{"compound": "amorphous La₂Hf₂O₇ with one added Al atom", "system": "q = +3 e, averaged over the simulation cells", "method": "RPA on r²SCAN's orbitals", "remark": "not checked against measurements; a learned potential made the glass; a lower path may be missing; from 1 of 2 cells", "migration-barrier difference from r2SCAN for moving 10 Å out of the lowest-energy site [eV]": 0.12}